{"compound": "amorphous As₃₂Sb₃₁Te₃₇", "method": "r2SCAN with HSE06's shift", "remark": "a learned potential made the glass; this method failed a lab check: Tauc gap, between like materials", "calculated Tauc optical gap [eV]": 0.575}
{"compound": "amorphous Al80La15Ca5 oxide", "method": "r2SCAN+rVV10", "remark": "a learned potential made the glass", "mass density ρ_m [g/cc]": 3.803, "Young's modulus E [GPa]": 127.248, "avg. CN of cations": 4.962, "average bond distance [Å]": 1.993, "energy of formation [eV atom⁻¹]": -3.327}